According to r2SCAN+rVV10, C6H5FN2O4 in Pc has a c-axis hole effective mass of 7.0 mₑ and a hole effective mass along the b axis of 7.3 mₑ.

According to r2SCAN+rVV10, BaCaHgP2 in Cmc21 has an effective hole mass parallel to a of 0.17 mₑ, a hole effective mass along the b axis of 0.51 mₑ and a c-axis hole effective mass of 1.0 mₑ.

At the r2SCAN+rVV10 level, C4H11GaN2S2 in P21/c shows an effective hole mass parallel to a of 2.0 mₑ, a hole effective mass along the b axis of 32 mₑ and a mh* (⊥ ab plane) of 40 mₑ.

At the r2SCAN+rVV10 level, RbVOCl4 in C2 shows an effective mass of holes at 7° to the c-axis of 1.7 mₑ, a hole mass 7° off the bc-plane normal of 6.7 mₑ and a hole effective mass along the b axis of 16 mₑ.

At the r²SCAN level, SmMoO4Cl in C2/m shows a c-axis hole effective mass of 0.60 mₑ.

According to r²SCAN, KY(SeO4)2 in C2/m has a hole effective mass along the b axis of 3.0 mₑ and a hole effective mass at 19° from [10−1] of 4.8 mₑ.

According to r2SCAN+rVV10, TeS2 in C2 has a m* of holes at 10° from the normal to (001) of 0.28 mₑ, a hole effective mass along the b axis of 0.52 mₑ and a hole effective mass at 10° from the a axis of 1.2 mₑ.

At the r2SCAN+rVV10 level, K2TlInCl4 in P2/m shows an effective mass of holes at 3° to the c-axis of 4.2 mₑ, a hole effective mass along the b axis of 7.3 mₑ and a hole mass 3° off the bc-plane normal of 13 mₑ.

At the r²SCAN level, KIr(HF2)F4 in P1 shows a hole effective mass along the b axis of 4.3 mₑ.

According to r2SCAN+rVV10, Na2Se·5H2O in Cmcm has an effective hole mass parallel to a of 2.6 mₑ, a c-axis hole effective mass of 4.5 mₑ and a hole effective mass along the b axis of 44 mₑ.

According to r2SCAN+rVV10, C12H12CdI2N2 in C2/c has a hole effective mass along the b axis of 0.79 mₑ and an effective hole mass mh parallel to [101] of 10 mₑ.

At the r²SCAN level, NaAg2GaF8 in C2/m shows a hole effective mass along the b axis of 2.4 mₑ, a c-axis hole effective mass of 8.4 mₑ and a hole effective mass along a* of 32 mₑ.

At the r2SCAN+rVV10 level, C12H9Cl4N2O2 in P-1 shows a hole effective mass at 12° from [10−1] of 31 mₑ and an effective mass of holes at 11° to the b-axis of 45 mₑ.

According to r²SCAN, Sr2CaPuO6 in P21/c has a hole effective mass along the b axis of 3.6 mₑ, a m* of holes at 19° from the normal to (001) of 5.2 mₑ and a hole effective mass at 19° from the a axis of 20 mₑ.

At the r²SCAN level, KLaP4O12 in P21 shows a hole effective mass along the b axis of 3.3 mₑ, a hole effective mass at 3° from [10−1] of 6.4 mₑ and a hole effective mass at 9° from [101] of 26 mₑ.

According to r2SCAN+rVV10, Na2TlAgBr6 in R3 has a hole effective mass in the ab plane of 2.0 mₑ and a c-axis hole effective mass of 1.3 mₑ.

According to r2SCAN+rVV10, LiBrCl4 in P-1 has an effective mass of holes at 6° to the c-axis of 3.0 mₑ and an effective mass of holes at 12° to the b-axis of 12 mₑ.

According to r²SCAN, Li4ZnSeO6 in C2 has a hole effective mass along the b axis of 2.1 mₑ, a hole effective mass at 6° from [101] of 2.2 mₑ and a hole effective mass at 6° from [10−1] of 8.6 mₑ.

At the r²SCAN level, Ag2TiSiO5 in P4/nmm shows a hole effective mass in the ab plane of 1.4 mₑ and a c-axis hole effective mass of 1.2 mₑ.

According to r²SCAN, Ca4CrN4 in P-1 has an effective hole mass parallel to a of 2.5 mₑ and an effective mass of holes at 16° to the ac-plane normal of 7.6 mₑ.

According to r²SCAN, Rb3CaCd2F9 in P-3m1 has a hole effective mass in the ab plane of 2.4 mₑ and a c-axis hole effective mass of 2.9 mₑ.

At the r²SCAN level, Ba2NbWN5 in Cmc21 shows a c-axis hole effective mass of 1.6 mₑ, an effective hole mass parallel to a of 2.2 mₑ and a hole effective mass along the b axis of 4.3 mₑ.

At the r2SCAN+rVV10 level, kesterite AgCuZnSnSe4 shows a hole effective mass in the ab plane of 0.69 mₑ and a c-axis hole effective mass of 0.54 mₑ.

According to r²SCAN, MgTe3O8 in C2/c has a hole effective mass at 11° from the a axis of 0.53 mₑ, a hole effective mass along the b axis of 1.7 mₑ and a m* of holes at 11° from the normal to (001) of 3.0 mₑ.

According to r2SCAN+rVV10, K2CeErSe4 in P2/m has a hole effective mass along the b axis of 23 mₑ.

According to r2SCAN+U, MnHfV2O6 in P1 has an effective mass of holes at 20° to the ac-plane normal of 3.7 mₑ, a hole effective mass at 2° from [10−1] of 7.5 mₑ and a hole effective mass at 11° from [1−11] of 10 mₑ.

According to r2SCAN+U+rVV10, CuCoBrCl3 in P1 has a m* of holes at 5° from the normal to (001) of 1.8 mₑ, an effective mass of holes at 7° to the b-axis of 5.2 mₑ and a hole effective mass at 8° from the a axis of 6.0 mₑ.

At the r²SCAN level, Tl2PtF5 in Immm shows an effective hole mass parallel to a of 0.13 mₑ.

According to r²SCAN, Gd2WO6 in P212121 has an effective hole mass parallel to a of 10 mₑ, a c-axis hole effective mass of 19 mₑ and a hole effective mass along the b axis of 24 mₑ.

According to r2SCAN+rVV10, C18H9F4NO2 in P-1 has an effective mass of holes at 6° to the b-axis of 3.2 mₑ and an effective mass of holes at 5° to the c-axis of 14 mₑ.

According to r2SCAN+rVV10, Ba2CuPaS5 in Cmc21 has a c-axis hole effective mass of 0.91 mₑ and an effective hole mass parallel to a of 1.0 mₑ.

According to r²SCAN, CoSbP in P21/c has an effective hole mass mh parallel to [10−1] of 0.21 mₑ, a hole effective mass along the b axis of 0.41 mₑ and an effective hole mass mh parallel to [101] of 1.5 mₑ.